* α-AlF$_3$(11-20) slab, ligand transfer F* + Si(CH3)4 → CH3* + SiF(CH3)3, which hands CH3 to a top Al atom (originally bonded to 5 F), cell area 1.39 nm²: RPBE//r2SCAN+rVV10 (remark: not checked against measurements) energy of the lowest-energy bound state located relative to the separated reactants -0.22 eV, reaction energy from the deepest bound state found to the separated products 0.48 eV
* surface-fluorinated β-Ga$_2$O$_3$(010), 11.6 F nm⁻², ligand transfer F* + B(NMe2)3 → NMe2* + BF(NMe2)2, which hands NMe2 to a top Ga atom (originally bonded to 3 F and 2 O), cell area 1.37 nm²: RPBE//r2SCAN+rVV10 (remark: not checked against measurements; the surface is metastable, as it has a lower form) energy of the lowest-energy bound state located relative to the separated reactants -0.41 eV, reaction energy from the deepest bound state found to the separated products -0.40 eV
* LaF$_3$ (0001), ligand transfer F* + GaCl3 → Cl* + GaFCl2, which hands Cl to a top La atom (originally bonded to 9 F), cell area 1.33 nm²: rev-vdW-DF2//r2SCAN+rVV10 (remark: not checked against measurements) energy of the lowest-energy bound state located relative to the separated reactants -1.48 eV, reaction energy from the deepest bound state found to the separated products 1.72 eV
* HfF$_4$ (100), ligand transfer F* + CCl4 → Cl* + CFCl3, which hands Cl to a top Hf atom (originally bonded to 6 F), cell area 1.52 nm²: RPBE//r2SCAN+rVV10 (remark: not checked against measurements) energy of the lowest-energy bound state located relative to the separated reactants 0.79 eV, reaction energy from the deepest bound state found to the separated products -0.66 eV
* ZnF2(110), ligand transfer F* + BBr3 → Br* + BFBr2, which hands Br to a top Zn atom (originally bonded to 5 F), 1.65 nm² cell: HSE06-D3(BJ)//r2SCAN+rVV10 (remark: not checked against measurements) energy of the lowest-energy bound state located relative to the separated reactants -2.08 eV
* fluorinated monoclinic ZrO2(-111), with 18.0 F per nm², ligand transfer F* + TiCl4 → Cl* + TiFCl3, which hands Cl to a top Zr atom (originally bonded to 5 F and 3 O; already with 1 Cl in place of as many F), 1.33 nm² cell: r2SCAN+rVV10 (remark: not checked against measurements; the starting surface has a lower form; the surface is metastable, as it has a lower form) energy of the lowest-energy bound state located relative to the separated reactants -1.09 eV
* fluorinated wz-ZnO(10-10), 11.9 F nm⁻², ligand transfer F* + SiCl(CH3)3 → Cl* + SiF(CH3)3, which hands Cl to a top Zn atom (originally bonded to 4 F and 1 O), cell area 1.34 nm²: rev-vdW-DF2//r2SCAN+rVV10 (remark: not checked against measurements; the surface is metastable, as it has a lower form) energy of the lowest-energy bound state located relative to the separated reactants -1.51 eV, reaction energy from the deepest bound state found to the separated products 0.62 eV
* InF$_3$ (01-12), ligand transfer F* + Al(C2H5)3 → C2H5* + AlF(C2H5)2, which hands C2H5 to a top In atom (originally bonded to 6 F), cell area 1.17 nm²: HSE06-D3(BJ)//r2SCAN+rVV10 (remark: not checked against measurements) energy of the lowest-energy bound state located relative to the separated reactants -3.23 eV, reaction energy from the deepest bound state found to the separated products 2.57 eV
* amorphous-phase Al$_2$O$_3$, θ(F) = 7.2 nm⁻², ligand transfer F* + B(CH3)3 → CH3* + BF(CH3)2, which hands CH3 to a top Al atom (originally bonded to 2 O and 2 F), cell area 1.11 nm²: rev-vdW-DF2//r2SCAN+rVV10 (remark: not checked against measurements; one patch of a glass that a learned potential made; the surface is metastable, as it has a lower form) energy of the lowest-energy bound state located relative to the separated reactants -0.51 eV, reaction energy from the deepest bound state found to the separated products 0.73 eV
* fluorine-terminated m-HfO$_2$(-111) with a F surface density of 18.3 nm⁻², ligand transfer F* + SnCl4 → Cl* + SnFCl3, which hands Cl to a top Hf atom (originally bonded to 5 F and 3 O), cell area 1.31 nm²: rev-vdW-DF2//r2SCAN+rVV10 (remark: not checked against measurements; the starting site has a lower form; the surface is metastable, as it has a lower form) energy of the lowest-energy bound state located relative to the separated reactants -0.30 eV, reaction energy from the deepest bound state found to the separated products 1.04 eV
* GaF$_3$(01-12) (5-fold-coordinated site), ligand transfer F* + GeCl4 → Cl* + GeFCl3, which hands Cl to a top Ga atom (originally bonded to 5 F), cell area 2.01 nm²: r2SCAN+rVV10 (remark: not checked against measurements) energy of the lowest-energy bound state located relative to the separated reactants -1.41 eV
* β-ZrF$_4$(100) slab, ligand transfer F* + SiHCl(CH3)2 → Cl* + SiHF(CH3)2, which hands Cl to a top Zr atom (originally bonded to 6 F), cell area 1.54 nm²: HSE06-D3(BJ)//r2SCAN+rVV10 (remark: not checked against measurements) energy of the lowest-energy bound state located relative to the separated reactants -1.20 eV, reaction energy from the deepest bound state found to the separated products 1.07 eV
* ScF$_3$(100) (5-fold-coordinated site), ligand transfer F* + AlCl(CH3)2 → Cl* + AlF(CH3)2, which hands Cl to a top Sc atom (originally bonded to 5 F; already with 1 Cl in place of as many F), cell area 1.62 nm²: rev-vdW-DF2//r2SCAN+rVV10 (remark: not checked against measurements) energy of the lowest-energy bound state located relative to the separated reactants -2.08 eV
* amorphous AlOF, ligand transfer F* + AlH(CH3)2 → H* + AlF(CH3)2, which hands H to a top Al atom (originally bonded to 4 F and 2 O), 1.39 nm² cell: r2SCAN+rVV10 (remark: not checked against measurements; one site of one small amorphous model; the starting site has a lower form) energy of the lowest-energy bound state located relative to the separated reactants -2.27 eV